DFT results

r2SCAN+rVV10 predicts that FrBrCl (I4/mmm) has a Fr-site Vzz of 6.50 ×10²¹ V/m², a (Vxx − Vyy)/Vzz at the Fr site of 0.01, a Br-site Vzz of 87.1 ×10²¹ V/m², a (Vxx − Vyy)/Vzz at the Br site of 0.00, a magnitude of CQ(Br) of 650 MHz and a highest zero-field quadrupole resonance frequency of the Br nuclei of 325 MHz.